crystal; symmetry; system; functional; remark; result
Cd5PbSe4Te2; P3m1; -; r2SCAN+rVV10; -; volume per atom 32.0 A^3/atom
InTlAl3Sb5; Imm2, orthorhombic; -; TM; -; directionally averaged hole effective mass (harmonic mean) 0.090 m_0
Hf4PtCu; P4/mmm; -; TM; -; DOS near EF (about ±0.2 eV) 0.590 states/eV per atom
CaLaAgTe3; P2_1/m, monoclinic; -; rSCAN; -; directionally averaged hole effective mass (harmonic mean) 0.443 m_0
Zn4SeS3Cl4; P1; -; GGA-PBEsol; -; volume per atom 22.4 A^3/atom
RuRhPt2Al4; P4mm, tetragonal; -; r2SCAN+SOC; -; volume per atom 13.8 A^3/atom
KMg4Bi3; R-3m, rhombohedral; -; r2SCAN+D3(BJ); -; conduction-band effective mass 0.08 m_0
Pb3GeTe8; P422, tetragonal; -; GGA-PBEsol; -; volume per atom 30.8 A^3/atom
Zn3S2Te; P6_3mc, hexagonal; -; r²SCAN; -; heat of formation -0.78 eV atom⁻¹
AgCuGa2SeSTe2; P1, triclinic; -; GGA-PBEsol; doubtful: the gap is so narrow that the bands may be inverted; directionally averaged hole effective mass (harmonic mean) 0.108 m_0
LaInO3; P6_3/mmc, hexagonal; uniaxial [11-20] strain of -3%; r²SCAN; -; "c 12.47 Å; mass per unit volume 6.442 g cm⁻³; nearest-neighbor distance averaged over all atoms 2.170 Å; shortest La nearest-neighbour distance 2.416 Å; distance from lanthanum to the furthest atom in its first coordination sphere 2.441 Å; mean transverse strain ε_trans 1.058 %"
HfSeTe; P3m1, trigonal; +2% isotropic strain within the (0001) plane; r2SCAN+D3(BJ); -; volume per atom 28.9 A^3/atom
Ba2SrAu; P4/mmm, tetragonal; -; r2SCAN+SOC; -; volume per atom 45.3 A^3/atom
Ba2ZnWO6; Fm-3m, cubic; -; HSE; -; heat of formation -2.50 eV atom⁻¹
In6WO12; R-3, rhombohedral; +3% isotropic strain within the (0001) plane; r²SCAN; -; out-of-plane strain normal to (0001) -2.429 %
Ca2CuAuN; P4/mmm, tetragonal; -; SevenNet-l3i5 (machine-learned potential); -; volume per atom 18.8 A^3/atom